Computed values

Formula & Symmetry & Theory & Result \\
\hline
Ti6SiN4 & Cmcm, orthorhombic & r2SCAN meta-GGA & spread of the superconducting gap over the Fermi surface in r2SCAN 65 %; coherence length without defects 66 nm; London penetration depth without defects in r2SCAN 78 nm; product of λ and the phonons' mean square energy in r2SCAN 854 meV²; logarithmic mean energy of the phonons that couple in r2SCAN 31.4 meV \\
ZrTa5C5 & C2/m & r2SCAN meta-GGA & spread of the superconducting gap over the Fermi surface in r2SCAN 67 %; coherence length without defects in r2SCAN 442 nm; London penetration depth without defects in r2SCAN 61 nm; product of λ and the phonons' mean square energy in r2SCAN 803 meV²; logarithmic mean energy of the phonons that couple in r2SCAN 24.6 meV \\
TiNb2C3 & I4/mmm & r2SCAN meta-GGA & spread of the superconducting gap over the Fermi surface in r2SCAN 59 %; coherence length without defects in r2SCAN 74 nm; London penetration depth without defects in r2SCAN 40 nm; product of λ and the phonons' mean square energy in r2SCAN 1310 meV²; logarithmic mean energy of the phonons that couple in r2SCAN 32.1 meV; thermodynamic critical field at 0 K 86 mT \\